First-principles data

When Si on C's site in Mo2C in Pbcn (rich limits set by the pure elements or spontaneous vacancies, ignoring other compounds) is calculated with RPBE on r2SCAN geometries (remark: not checked against measurements), the solution energy of Si under Mo-rich conditions, relative to bulk Si is 2.55 eV and the solution energy of Si under C-rich conditions, relative to bulk Si is 3.10 eV. We ran RPBE on r2SCAN geometries on Sn substituting for Ru in TiRu in Pm-3m, No. 221 (remark: not checked against measurements) and found that its heat of solution of tin (references: bulk Sn and bulk Ru) is 1.98 eV. When one excess Au atom in organosilicate low-k dielectric (SiCOH) with 1/4 of bridges as CH$_2$ (charge state -1, E$_F$ at midgap, averaged over the lowest-energy site of each cell) is calculated with HSE06 on r2SCAN geometries (remark: not checked against measurements; the glass is a bond-switching model), the solution energy relative to an isolated Au atom is -0.10 eV. When Ar trapped at a vacancy of Sc in ScAl in Pm-3m (Ar next to 8 Al and 6 Sc, including the vacancy's formation, Ar taken from Ar gas, removed Sc referred to the pure element) is calculated with PBEsol on rescaled r2SCAN geometries (remark: not checked against measurements), the solution energy without ZPE correction is 4.82 eV and the solution energy with zero-point vibrational energy (ZPVE) evaluated at the r2SCAN level is 4.84 eV.